low quartz (silica), carbon dopant on a silicon site | r2SCAN with HSE06 band edges | unpaired electrons (charge +1) 1 | unpaired electrons (charge 0) 0.00 | unpaired electrons (charge -2) 0.00